Computed values

| Crystal | Symmetry | Case | Theory | Remark | Result |
|---|---|---|---|---|---|
| hexagonal HfZrNbN$_{3}$ | P$\bar{6}$m2 | point defect $\mathrm{W_{Hf}}$, sublattice concentration 1/8 | DFT-PBEsol | - | near-Fermi-level density of states (DOS, window half-width ≈ 0.4 eV) 0.286 states/eV per atom |
| A15 Mo$_{3}$Ge | - | point defect $\mathrm{Ni_{Ge}}$, 12.5% Ni substitution | DFT-r2SCAN | - | near-Fermi-level density of states (DOS, window half-width ≈ 0.4 eV) 0.489 states/eV per atom |
| rhombohedral Nb$_{2}$V$_{3}$Al | R$\bar{3}$m | point defect $\mathrm{Mo_{V}}$, sublattice concentration 1/12 | DFT-r2SCAN | - | near-Fermi-level density of states (DOS, window half-width ≈ 0.4 eV) 0.992 states/eV per atom |
| orthorhombic Mg$_{2}$PdGa$_{8}$ | Cmmm | - | DFT-r2SCAN | - | near-Fermi-level density of states (DOS, window half-width ≈ 0.4 eV) 0.334 states/eV per atom |
| IrPtCuAl | F-43m | neutral Ir vacancy, 32-atom cell | DFT-HSE06 | - | near-Fermi-level density of states (DOS, window half-width ≈ 0.4 eV) 0.246 states/eV per atom |
| V6CrOs5 | Immm | - | DFT-r2SCAN | - | near-Fermi-level density of states (DOS, window half-width ≈ 0.4 eV) 0.988 states/eV per atom; Hill-averaged shear modulus G$_{H}$ 142.2 GPa; polycrystalline Young's modulus (Hill) 368.6 GPa; Hill-averaged Poisson ratio 0.296; polycrystalline longitudinal elastic wave velocity v$_{l}$ 6.005 km/s; transverse sound velocity v$_{t}$ of the polycrystalline aggregate 3.232 km/s |
| tetragonal RhPd$_{12}$Ag$_{3}$ | P4/mmm | neutral point defect $\mathrm{V_{Ag}}$ (site 1 of 2), 32-site supercell | TASK | - | near-Fermi-level density of states (DOS, window half-width ≈ 0.4 eV) 0.953 states/eV per atom; spin polarisation of the electronic states near the Fermi level -32.98 %; total magnetic moment per cell 9.613 Bohr magnetons; highest spin magnetic moment among all atomic sites 1.424 Bohr magnetons |
| orthorhombic AuCu$_{2}$Zn | Pmm2 | point defect $\mathrm{Ga_{Zn}}$, sublattice concentration 1/8 | vdW-DF2 | - | near-Fermi-level density of states (DOS, window half-width ≈ 0.4 eV) 0.286 states/eV per atom |
| cubic MnFe$_{2}$Si | Fm$\bar{3}$m | point defect $\mathrm{W_{Fe}}$, sublattice concentration 1/16 | DFT-r2SCAN | doubtful: the cells may be in different spin or electronic states, so their differences needn't come from the stated change | near-Fermi-level density of states (DOS, window half-width ≈ 0.4 eV) 0.565 states/eV per atom; spin polarisation of the electronic states near the Fermi level 81.93 % |
| rhombohedral BaRhPt$_{2}$Ga$_{4}$ | R$\bar{3}$m | point defect $\mathrm{Pd_{Rh}}$, sublattice concentration 1/4 | DFT (LDA) | - | near-Fermi-level density of states (DOS, window half-width ≈ 0.4 eV) 0.406 states/eV per atom |
| tetragonal FePt$_{2}$Ni | P4/mmm | point defect $\mathrm{In_{Ni}}$, sublattice concentration 1/8 | AM05 | - | near-Fermi-level density of states (DOS, window half-width ≈ 0.4 eV) 1.004 states/eV per atom; spin polarisation of the electronic states near the Fermi level -59.18 %; highest spin magnetic moment among all atomic sites 3.156 Bohr magnetons |
| tetragonal Sr$_{2}$SnGe$_{2}$ | P4/mbm | neutral point defect $\mathrm{V_{Ge}}$, 30-site supercell | r²SCAN+SOC | - | near-Fermi-level density of states (DOS, window half-width ≈ 0.4 eV) 0.403 states/eV per atom |